Simulation summary

compound & symmetry & system & functional & result \\
\hline
Mn₆SSe₂Te₃ & Pm & in the unit cell of Mg₆SSe₂Te₃ & r2SCAN & magnetization M 2.50 μB/atom \\
FO₃SeY & P2₁/m & -1.5% [100] uniaxial strain & r2SCAN & distance from Y to its farthest first-shell neighbor 2.403 Å; mean transverse normal strain 0.374 % \\
MoP₃TaW & R3 & - & vdW-DF-cx & electronic density of states near the Fermi level (within about 0.2 eV) 0.494 states/eV per atom \\
cubic SiSr₂ & - & +0.8% equibiaxial strain in (001) & r2SCAN & crystal density 2.999 g/cm^3; average nearest-neighbor distance ⟨dNN⟩ 3.319 Å; shortest Sr–X distance (X in the first shell) 3.319 Å; distance from Sr to its farthest first-shell neighbor 3.319 Å; relative change in the (001) interplanar spacing -0.250 % \\